Computed values

Crystal	Space group	System	Method	Remark	Result
cubic Si	Fd-3m, cubic	Al substituting for Si at an extrinsic stacking fault (ESF) on (111), charge state 0, with its electron or hole retained, as under heavy doping	r2SCAN (VASP)	not checked against measurements	segregation energy at the site closest to the fault plane (negative = bound) -0.084 eV; segregation energy at the lowest-energy site near the fault (negative = bound) -0.087 eV
t-BaTiO₃(001) (space group P4mm) between TiN(001) electrodes in short circuit	-	16 cation planes thick, ending in TiO2 below and BaO above, rock-salt TiN strained to fit the film, abrupt single-domain model, polarized away from the top interface	RPBE on r2SCAN+rVV10 geometries	the same calculation in HSE06 missed its lab check; the electrode is strained by up to 6.1%; carriers spilled into the film in r2SCAN+rVV10, so barriers and fields reflect a pinned band edge, not the interface; rough, as the potential in the film isn't linear	EC − EF at the interface that the polarisation points away from -0.50 eV; n-type Schottky barrier with polarisation pointing towards the interface -0.08 eV; Φp (P pointing away from the interface) 2.41 eV; hole injection barrier at the electrode to which the polarization points 1.99 eV
bare Cu(111)	-	(cyclopentadienyl)trimethoxohafnium adsorbed, 0.88 nm² cell	r2SCAN+rVV10	-	nearest-neighbour distance from the molecule's Hf to surface Cu 2.89 Å; nearest-neighbour distance from the molecule's O to surface Cu 2.01 Å; maximum fractional increase in the molecule's Hf-O bond length upon adsorption 8 %; net Bader charge of the adsorbed molecule -0.11 e
Ru5 cluster on Co(0001)	-	no chemical reaction with the support	RPBE	the same calculation in r2SCAN+rVV10 missed its lab check	energy of the heaped or upright form less the flat-lying form 0.61 eV
F on O's site in amorphous In-Zn oxide (In:Zn = 1:5)	-	at an O site originally bonded to Zn at 2.02 Å, Zn at 2.04 Å, Zn at 2.05 Å, In at 2.30 Å, Fermi level at the conduction band minimum, against ½F2 and ½O2	HISS	a learned potential made the glass; not checked against measurements; one site in one model; the ion has left its site, so it's more like an interstitial near a neutral vacancy	E_f (q = -1) 0.18 eV
MoOI₂* on Mo(110)	-	-	RPBE//rev-vdW-DF2	the same calculation in rev-vdW-DF2 missed its lab check; some starts fell apart, so it may be short-lived	ΔE_ads (negative for stable adsorption) -4.19 eV; ΔE_form (ref. Mo(s), HI(g), H₂O(g), H₂(g)) -3.76 eV
wurtzite AlN with Lu on 16.7% of the cation sites	-	(0001) film at +3% biaxial strain, one quasi-random Al40Lu8N48 cell, lowest unconstrained path found for polarization reversal in 48 formula units	DFT (PBEsol)	not checked against measurements	polarisation switching barrier 58.9 meV per formula unit
cubic BAs	F-43m, cubic	Mn substituting for B at the (111) coherent twin boundary, rotational twin, charge state -1	DFT (r2SCAN)	-	local magnetic moment on Mn in the site adjacent to the fault plane 3.98 Bohr magnetons; magnetic moment of Mn far from the fault 3.98 Bohr magnetons